Simulation summary

Calculations on trihydrido(trimethylamine)aluminium adsorbed on a full inhibitor layer of butanethiol (bound by BuSH → C4H9S* + ½ H2; 6.1 per nm²) on clean Cu(111) (slab cell with a surface area of 1.48 nm²) with r2SCAN+rVV10 (remark: not checked against measurements) yield a ΔE_ads for the molecularly adsorbed state (negative = stable) of -0.25 eV.
With HSE06-D3(BJ)//r2SCAN+rVV10, we obtain for MoO2Cl2 adsorbed on a full inhibitor layer of 3-hexyne (bound by hexyne + H* → C6H11*; 2.5 per nm²), less one molecule per cell, on amorphous HfO2 with 6.7 OH/nm² (slab cell with a surface area of 1.19 nm²) (remark: not checked against measurements; includes a rearrangement of the surface; one patch of a glass that a learned potential made) a ΔE_ads for the molecularly adsorbed state (negative = stable) of -1.03 eV.
Calculations on H2 adsorbed on a full inhibitor layer of trimethoxy(phenyl)silane (bound by SiPh(OMe)3 → SiC8H11O2* + CH3O*; 1.1 per nm²) on TiN(100) (clean surface) (slab cell with a surface area of 1.78 nm²) with optB88-vdW//r2SCAN+rVV10 (remark: r2SCAN+rVV10 missed its lab check on layers' densities and losses) yield a ΔE_ads for the molecularly adsorbed state (negative = stable) of -0.15 eV.
Calculations on tetrakis(dimethylamido)hafnium adsorbed on a full inhibitor layer of benzoic acid (bound by PhCOOH → C7H5O2* + ½ H2; 2.0 per nm²) on bare W(110) (1.48 nm² cell) with r2SCAN+rVV10 (remark: not checked against measurements) yield a ΔE_ads for the molecularly adsorbed state (negative = stable) of -0.91 eV.
With HSE06-D3(BJ)//r2SCAN+rVV10, we obtain for Mo(CO)6 adsorbed on a full inhibitor layer of octylphosphonic acid (bound by OctPO3H2 + OH* → PC8H18O3* + H2O; 4.1 per nm²), less one molecule per cell, on amorphous SiO2 with 4.1 OH/nm² (slab cell with a surface area of 1.45 nm²) (remark: not checked against measurements; one patch of a glass that a learned potential made; the reference layer relaxed to a lower form; the slab has a lower form) a ΔE_ads for the molecularly adsorbed state (negative = stable) of -0.51 eV.
Calculations on HfCl4 adsorbed on a full inhibitor layer of imidazole (bound by imidazole → C3H3N2* + ½ H2; 4.4 per nm²), less one molecule per cell, on clean Ru(0001) (slab cell with a surface area of 1.57 nm²) with r2SCAN+rVV10 (remark: not checked against measurements) yield a ΔE_ads for the molecularly adsorbed state (negative = stable) of -2.71 eV.